amorphous InGaZnO4, O atom (bonded to 2 In, 1 Ga and 1 Zn; 3.41 Å from the defect) at interstitial H (charge -1; as H on metal; nearest metals Zn at 1.7 Å, In at 1.9 Å, Zn at 2.7 Å, In at 2.9 Å and Ga at 3.3 Å) by r²SCAN (remark: such values missed their lab check; a learned potential made the glass; usually not the lowest form at this charge; includes a lasting rearrangement of the glass) -> ¹⁷O quadrupolar coupling constant C_Q 1.44 MHz, asymmetry ηQ of the quadrupole coupling tensor 0.83